{"compound": "Ti₆MoCu", "space_group": "Pmmm", "method": "HISS", "theoretical energy band gap [eV]": 0.00}
{"compound": "Ni3P2", "space_group": "P-4m2", "system": "+3% uniaxial strain along [100], other dimensions held", "method": "PBEsol", "theoretical energy band gap [eV]": 0.00}
{"compound": "Y₃Ru₂In", "space_group": "P4/mmm", "system": "uniaxial [100] strain of +2%", "method": "v2-sregTM", "theoretical energy band gap [eV]": 0.00}
{"compound": "C₆H₇NO₃", "space_group": "P2₁/m", "system": "at a pressure of 3 GPa", "method": "HSE03", "theoretical energy band gap [eV]": 3.67}
{"compound": "D019 WCo₃", "space_group": "P6₃/mmc", "system": "ε_biax = -1.2% in the (0001) plane", "method": "HSEsol", "theoretical energy band gap [eV]": 0.00}
{"compound": "Cd₃Al₂S₅Se", "space_group": "R3", "method": "r2SCANh", "theoretical energy band gap [eV]": 3.04}
{"compound": "CoRuAs", "space_group": "F-43m", "method": "rSCAN", "theoretical energy band gap [eV]": 0.00}
{"compound": "Ag2HgSiS4", "space_group": "Pmn21", "system": "-3% biaxial strain in the (001) plane", "method": "evGW0@r2SCAN", "theoretical energy band gap [eV]": 1.65}
{"compound": "HfZrPt₁₂In₂", "space_group": "I4/mmm", "system": "ε_biax = +4.5% in the (110) plane", "method": "HSE06", "theoretical energy band gap [eV]": 0.00}
{"compound": "SbScO₃", "space_group": "R3m", "method": "PBEsol", "theoretical energy band gap [eV]": 3.25}
{"compound": "GdSiO", "space_group": "R-3m", "method": "PBEsol", "theoretical energy band gap [eV]": 0.15}
{"compound": "CaCuSb₂", "space_group": "P4/nmm", "method": "HSE06", "theoretical energy band gap [eV]": 0.00}
{"compound": "Cd₂Sn₂AsSb₃", "space_group": "C2", "system": "ε_biax = -2.25% in the (100) plane", "method": "r2SCANh", "theoretical energy band gap [eV]": 0.23}
{"compound": "ordered Sc₀.₇₅Ga₀.₂₅N", "space_group": "P-6m2", "method": "HSE06", "theoretical energy band gap [eV]": 2.45}
{"compound": "CsSrCaO₆Br", "space_group": "R3", "system": "at the lattice parameters of CsSrCaO₆I", "method": "HSE06", "theoretical energy band gap [eV]": 3.21}
{"compound": "SrZnS2O8", "space_group": "P-3", "method": "RS-DDH", "theoretical energy band gap [eV]": 8.98}